DFT results

hydroxylated (0001) surface of α-quartz SiO2 with 9.7 geminal Si-OH groups per nm², etch step (*O)2Si(OH)2 + H2O(g) + H2O(g) → (*O)Si(OH)3 + *OH + H2O(g) (H2O breaking the Si-O back bond, with a second H2O as the proton's relay), A_cell = 1.44 nm² by HSE06-D3(BJ)//r2SCAN+rVV10 with a CCSD(T) cluster correction (remark: not checked against measurements) → co-adsorption energy of the two reactant molecules (negative if bound) -1.03 eV, reaction energy ΔEr (free reactants → free products) 0.96 eV, energy of reaction from infinitely separated reactants to surface-bound products prior to desorption 0.40 eV